Compound & Case & Theory & Remark & Result \\
\hline
adsorbed PF3 on Rh(111) with preadsorbed P at 6.0 atoms/nm² & surface cell area 1.01 nm² & RPBE//rev-vdW-DF2 & the same calculation in rev-vdW-DF2 missed its lab check on clean surfaces & E_ads (negative if bound) -0.72 eV; shift in adsorption energy vs. the clean surface (positive if weaker) 0.48 eV \\
hexafluorobutadiene adsorbed on chlorinated monoclinic HfO2(-111), with 2.3 terminal Cl and 6.9 bridging Cl per nm² & intact molecule, surface coverage 0.76 nm^-2 & rev-vdW-DF2//r2SCAN+rVV10 & not checked against measurements & adsorption energy E_ads (negative = exothermic) -0.36 eV \\
SiHCl3/Si(110):H, with each top-layer Si bonded to a single H & intact molecule, surface coverage 0.80 nm^-2 & HSE06-D3//r2SCAN+rVV10 & not checked against measurements & adsorption energy E_ads (negative = exothermic) -0.40 eV \\
SiH4 adsorbed on Ir(111) precovered with 2.5 Me-amd per nm² & 1.61 nm² cell, Me-amd: N,N'-dimethylacetamidinate & r2SCAN+rVV10//rev-vdW-DF2 & the same calculation in rev-vdW-DF2 missed its lab check on clean surfaces; a pose with a barely broken bond is lower; an adsorbed state may be short-lived; only a state on top of the layer, and a chemisorbed one may have been missed; it may split as it lands & E_ads (negative if bound) -0.30 eV \\
NO adsorbed on Ru(0001) precovered with 1.9 chd per nm² & 1.59 nm² cell, chd: 1,3-cyclohexadiene & RPBE//rev-vdW-DF2 & the same calculation in rev-vdW-DF2 missed its lab check on clean surfaces & E_ads (negative if bound) -2.17 eV \\